the S penetration TS at PtSi(011) (Si-terminated) (b < a < c, 1.3 × 10¹⁴ cm⁻² S, connecting the most stable on-surface and ≤2.37 Å subsurface sites) was studied in rev-vdW-DF2 (remark: the saddle leads to a state with a displaced host atom), where its Δz of S from the topmost clean-surface atoms (positive outward) equals -1.41 Å, its d$_{min}$(S–Si) equals 2.14 Å, its d$_{min}$(S–Pt) equals 2.31 Å and its Bader effective charge of S equals -0.70 e.
A Ga atom (bonded to 4 O at 1.80 to 1.90 Å) in amorphous In-Ga-Zn-O (In:Ga:Zn = 2:1:3) (pristine structure from quench run 5) was studied in r²SCAN with semicore states (remark: such values missed their lab check; a learned potential made the glass), where its ⁷¹Ga quadrupole coupling C_Q (eQV_zz/h) equals 20.3 MHz.
An O atom (bonded to 2 Ga and 1 Zn; 3.18 Å from the defect) at an O vacancy (charge 0; the missing O was bonded to 2 Ga and 1 Zn; nearest metals Ga at 1.5 Å, Ga at 1.7 Å, Zn at 2.6 Å, Zn at 3.2 Å and Ga at 3.6 Å) in amorphous Ga-Zn oxide (Ga:Zn = 2:1) was studied in DFT-r2SCAN (remark: not checked against measurements; a learned potential made the glass; with the core hole its sign may differ), where its O 1s binding energy shift in the initial-state approximation, relative to the O mean in the pristine film equals 0.02 eV and its O 1s binding energy shift in the initial-state approximation, relative to the same atom without the defect equals -0.24 eV.
The ligand transfer F* + AlCl(CH3)2 → Cl* + AlF(CH3)2, which hands Cl to a top La atom (originally bonded to 9 F; already with 1 Cl in place of as many F) on (0001) facet of LaF$_{3}$ (surface unit cell of 1.33 nm²) was studied in rev-vdW-DF2//r²SCAN+rVV10 (remark: not checked against measurements; other bonds change too; the ligand ends on another atom), where its reaction energy from the separated reactants to the separated products equals -0.33 eV.
Indium replacing hafnium next to lanthanum replacing hafnium in monoclinic hafnium dioxide in P2$_{1}$/c (charge -1, spin 1/2, about C1 symmetry, nucleus: La with 7 O at 2.24 to 2.48 Å, part of the defect, 4.42 Å from the atom with the most spin) was studied in DFT-HSE06 (remark: this charge is never the stable one), where its Voronoi spin population of the atom equals 0.024 electrons, its s-orbital spin population in the atom's PAW sphere equals 0.003 electrons, its p-projected spin magnetization within the atom's PAW sphere equals 0.014 electrons, its atomic d spin population ρ$_{d}$ (PAW sphere) equals 0.005 electrons and its N$_{f}$↑ − N$_{f}$↓ in the atom's PAW sphere equals 0.003 electrons.
The reaction Co* + 2 Cl* + H2O(g) → Co vacancy + CoCl(OH)(g) + HCl(g) at a top Co atom (originally bonded to 5 Cl) on (10$\bar{1}$4) facet of CoCl$_{2}$ (surface unit cell of 1.49 nm²) was studied in ωB97M-V//r²SCAN+rVV10 (remark: r2SCAN+rVV10 missed its lab check on which materials etch), where its overall reaction energy per atom removed equals 3.94 eV.
Within DFT-r2SCAN, the 9 O atoms (those within 4 Å of the defect) at interstitial H (charge -1; as H on metal; nearest metals Zn at 1.6 Å, Zn at 1.9 Å, Zn at 2.1 Å, Zn at 3.0 Å and Zn at 3.1 Å) in non-crystalline In-Zn oxide of metal composition In:Zn = 1:5 (remark: not checked against measurements; a learned potential made the glass; usually not the lowest form at this charge; without the cell's charged background, about 0.2 eV higher per unit of positive charge) is found to have an average initial-state O 1s core-level binding energy shift relative to the same atoms in the defect-free structure of -0.18 eV.
N(CH$_{3}$)$_{2}$-precovered (3.9 nm⁻²), Si-terminated TaSi$_{2}$(10$\bar{1}$2) with adsorbed SiH$_{2}$I$_{2}$ (1.53 nm² surface supercell) was studied in r²SCAN+rVV10//rev-vdW-DF2 (remark: the same calculation in rev-vdW-DF2 missed its lab check on clean surfaces; an adsorbed state may be short-lived; it may split as it lands; it binds differently on the clean surface), where its change in E$_{ads}$ with respect to the pristine surface (positive = less strongly bound) equals 0.72 eV.
a free-standing (011) film of 8 cation layers cut from monoclinic (P21/c) Hf0.5Zr0.5O2 (Hf and Zr in alternate planes, with 1 HF taken up on each face per 38 Å² cell) was studied in r²SCAN on r²SCAN+rVV10 geometries (remark: not checked against measurements; sensitive to the arrangement of H), where its unsigned vacuum potential jump ΔV$_{vac}$ between opposite faces equals 0.06 eV.
Within LAK on r²SCAN geometries, an H atom (neighbours Ga at 1.67 Å (which has 3 O), Ga at 1.71 Å (4 O); nearest O at 2.59 and 2.73 Å) at an O vacancy holding one H (charge +1; as H on metal; the missing O was bonded to 3 Ga; nearest metals Ga at 1.7 Å, Ga at 1.9 Å, Ga at 2.4 Å, Ga at 3.6 Å and Ga at 3.8 Å) in amorphous In-Ga-Zn-O (In:Ga:Zn = 1:4:1) (remark: such values missed their lab check, which had only other elements; a learned potential made the glass) is found to have a ²H quadrupole coupling constant C_Q of 0.082 MHz and an electric-field-gradient (EFG) asymmetry η of 0.23.
Within DFT-r2SCAN, an O atom (bonded to 4 In; 2.95 Å from the defect) at an O vacancy (charge 0; the missing O was bonded to 3 In; nearest metals In at 1.8 Å, In at 1.9 Å, In at 2.2 Å, Zn at 3.4 Å and Zn at 3.5 Å) in non-crystalline In-Zn oxide of metal composition In:Zn = 5:1 (remark: such values missed their lab check; a learned potential made the glass; it may ionize in a larger cell; includes a lasting rearrangement of the glass) is found to have a nuclear quadrupole coupling constant C_Q of ¹⁷O of -2.87 MHz and an electric-field-gradient (EFG) asymmetry η of 0.71.
a 3-atom W cluster on bare monoclinic WO3(001) (lowest form found, unreacted with the surface) was studied in r²SCAN+rVV10 (remark: this method missed its lab check; may include a change of the surface itself; an atom lies within the surface; rests on an intact structure that is metastable against reacting with the surface), where its ΔE per atom relative to bulk metal equals 2.36 eV and its average energy per atom needed to remove all atoms of the cluster from the surface to vacuum as free atoms equals 6.00 eV.
Within transition-state theory on rev-vdW-DF2//r²SCAN+rVV10, the reaction O-AlMeCl* + H2O → O-AlCl(OH)* + CH4 (co-reactant's ligand exchange; following O-H* + AlMe2Cl → O-AlMeCl* + CH4; the grafted Al is bonded to two O and one OH of the surface) on hydroxylated monoclinic ZrO2(001), with 7.5 bridging OH per nm² (1.07 nm² cell) (remark: r2SCAN+rVV10 missed its lab check on barriers; a higher saddle may lie on the way; the barrier may be largely the molecule's release from another site) is found to have a log10 of the rate constant (s⁻¹) for reaction from the adsorbed state at 400 °C of 5.7.
Within HISS, silicon replacing aluminum next to interstitial hydrogen in α-aluminium oxide (total spin moment of 1 μB in the -1 charge state and 0 μB in the -2 charge state, with a metastable structure in the -1 charge state) (remark: it has rearranged away from the named sites; such values missed their lab check) is found to have an emission FWHM at 0 K for hole capture in charge state -2 of 0.91 eV.
Hf on Al's site next to Mg on Al's site in wurtzite AlN in P63mc (charge -1, spin 1/2, about Cs symmetry, nucleus: Hf with 5 N at 2.04 to 2.92 Å, part of the defect and with the most spin) was studied in PBEsol on HSE06 geometries, where its Voronoi spin population of the atom equals 0.256 electrons.
Technetium replacing gallium in beta-gallia in C2/m (charge +2, spin 1, on the Ga site with 6 O at a mean 2.00 Å, about C1 symmetry, nucleus: Ga with 4 O at 1.81 to 1.93 Å, 3.4 Å from the atom with the most spin) was studied in DD-PBE0 on HSE06 geometries, where its ⁶⁹Ga quadrupolar coupling constant C$_{Q}$ equals 36.7 MHz and its Voronoi spin population of the atom equals 0.007 electrons.
Within DFT-r2SCAN, a germanium substitutional next to an oxygen substitutional in cubic diamond (carbon) (charge -2, Cs symmetry, local vibrational mode: the only one found about its light atoms, mainly a stretch of C-O) is found to have a kinetic energy distribution (KED) fraction for the O atom in the defect of 0.50, a fraction of the mode's kinetic energy on a C atom 1.26 Å from the defect's O atom of 0.47 and an angular deviation from ⟨111⟩ of the motion of the oxygen atom in the defect of 1 degrees.
A Zn atom (bonded to 3 O; to 4 O without the defect; 2.20 Å from the defect) at an O vacancy with one H 2.2 Å away (charge -1; as H on metal; the missing O was bonded to 1 In and 3 Zn; the metals nearest to the vacant site are Zn at 1.6 Å, In at 1.9 Å, Zn at 2.1 Å, Zn at 2.2 Å and Zn at 3.2 Å) in non-crystalline In-Zn oxide of metal composition In:Zn = 1:3 was studied in LAK on r²SCAN geometries (remark: such values missed their lab check; a learned potential made the glass; the structure isn't a minimum in HSE06; it may ionize in a larger cell; metals trap two of the electrons, and in HSE06 such forms are almost never as stable as charge +1), where its ⁶⁷Zn quadrupolar coupling constant C_Q equals 44.8 MHz.
a single Cu adatom at an A step (with a square microfacet) of Ag(111) was studied in transition-state theory on r²SCAN+rVV10 (remark: this method missed its lab check on barriers; only a scale, as the barrier is under 3 kT), where its terrace diffusion hop rate per path at 100 °C equals 1.5e+11 s⁻¹, its terrace diffusion hop rate per path at 250 °C equals 3.2e+11 s⁻¹ and its terrace diffusion hop rate per path at 400 °C equals 4.8e+11 s⁻¹.
Within HISS, a Si vacancy with added 3 H near the interface of Si4O5N2 on Si(001) (1.0 Å into the Si from interface 1) (remark: one site in one model; shallow levels aren't counted) is found to have a preferred charge state for a Fermi level at the Si valence-band edge of 1 e and a thermodynamically stable charge state for E$_{F}$ at the Si CBM of -1 e.
Within harmonic transition-state theory on rev-vdW-DF2, the reaction Ir(C2H4)2(Cp)* → Ir(C2H4)2* + (Cp)* on Ir(111) precovered with 1.9 (Cp) per nm² (1.61 nm² surface supercell) (remark: this method missed its lab check on clean surfaces' barriers; the layer has a lower arrangement that the search missed; the path may rise further; any barrier to entering the layer is left out; only an estimate, as no saddle converged; may be too fast, as any rise to the separated fragments isn't counted) is found to have a log10 of the probability of reaction per impinging gas molecule at 300 °C, provided the layer does not block it of -5.0.
RuF$_{2}$* → RuF* + F* on Al/Ru-terminated RuAl(110) was studied in harmonic transition-state theory on optB88-vdW//rev-vdW-DF2 (remark: the same calculation in rev-vdW-DF2 missed its lab check on barriers), where its log10 of the forward rate coefficient in s⁻¹ at 200 °C equals 7.1, its log10 of the forward rate coefficient in s⁻¹ at 300 °C equals 8.3, its log10 of the forward rate coefficient in s⁻¹ at 400 °C equals 9.1 and its 300 °C reverse rate constant per site at unit coverages, log10(k/s⁻¹) equals 6.0.
Within r²SCAN with a full core hole, an O atom (neighbours Ga at 1.82 Å (which has 4 O), In at 2.04 Å (5 O), In at 2.19 Å (6 O)) in non-crystalline In-Ga oxide of metal composition In:Ga = 2:1 (sample 4, generated by quenching, no defect introduced, smeared by 1 eV, energy axis anchored to the peak position measured for ZnO) (remark: such values missed their lab check; a learned potential made the glass) is found to have an O K-edge onset energy (σ = 0.25 Mb) of 531.83 eV, a centre of gravity of the oxygen K-edge X-ray absorption spectrum over 528–548 eV of 538.50 eV, an E$_{peak}$ (O K-edge XAS, peak 1 of 4) of 533.7 eV, an O K-edge photoabsorption peak location (no. 2 of 4) of 537.6 eV, an energy of the 3rd of 4 peaks in the O K-edge XAS spectrum of 539.8 eV and an O K-edge XAS peak position (4th of 4 peaks) of 544.8 eV.
Ti on Hf's site next to Y on Hf's site in HfSiO4 in I41/amd (charge -1) was studied in DFT-r2SCAN (remark: such values missed their lab check), where its initial-state O 1s core-level binding energy shift relative to the pristine crystal for an atom 1.2 Å from the defect center equals -0.56 eV, its initial-state O 1s core-level binding energy shift relative to the pristine crystal for an atom 1.3 Å from the defect center equals -0.31 eV, its mean initial-state O 1s binding energy shift of 2 atoms at 2.6 Å from the defect centre, relative to the pristine crystal equals -0.12 eV, its mean initial-state O 1s binding energy shift of 2 atoms at 2.8 Å from the defect centre, relative to the pristine crystal equals -0.76 eV, its initial-state O 1s core-level binding energy shift relative to the pristine crystal for an atom 3.1 Å from the defect center equals -0.57 eV and its initial-state O 1s core-level binding energy shift relative to the pristine crystal for an atom 3.2 Å from the defect center equals -0.49 eV.